Simulation summary

crystal & symmetry & system & theory & local magnetic moment on S [Bohr magnetons] \\
\hline
Ni & Fm-3m & adsorbed atomic S on the (111) surface, unreconstructed, with the A step (close-packed, with a square microfacet), on the vicinal (557) surface with terraces 12.0 Å wide, one S per 7.3 Å of step, with S at the step, in an hcp hollow, bonded to 2 Ni of the step's edge and 1 Ni of the terrace & DFT (PBEsol) & 0.0 \\